{"compound": "LaCO", "space_group": "C2/m", "system": "(010) surface plane, 7.9 Å film", "method": "DFT (PBEsol)", "CBM depth below vacuum [eV]": 1.8}
{"compound": "NaAlP2Se6", "system": "sheet", "method": "TM", "CBM depth below vacuum [eV]": 3.8}
{"compound": "CsNaPo", "space_group": "P4/nmm", "system": "(100) surface, 13.4 Å film", "method": "HSE06 hybrid DFT", "CBM depth below vacuum [eV]": 2.2}
{"compound": "AuCoF6", "system": "atomically thin sheet", "method": "HSE06 hybrid DFT", "CBM depth below vacuum [eV]": 6.9}
{"compound": "RbAu2PSe4", "space_group": "I222", "system": "(001) surface plane, 13.1 Å film", "method": "HSE06 hybrid DFT", "CBM depth below vacuum [eV]": 3.3}
{"compound": "SrO4Cl2", "space_group": "Ccce", "system": "atomically thin sheet, 1 layer", "method": "HSE06+D3", "CBM depth below vacuum [eV]": 0.9}
{"compound": "RbY2TlS4", "space_group": "P-6m2", "system": "(11-20) surface plane, 6.0 Å film", "method": "HISS", "CBM depth below vacuum [eV]": 1.7}
{"compound": "AcAt3", "space_group": "P63/m", "system": "(0001) surface, 9.8 Å film", "method": "SCAN+rVV10", "CBM depth below vacuum [eV]": 2.8}
{"compound": "CsMgBi", "space_group": "P4/nmm", "system": "(100) surface plane, 12.5 Å film", "method": "HSE12s", "CBM depth below vacuum [eV]": 2.5}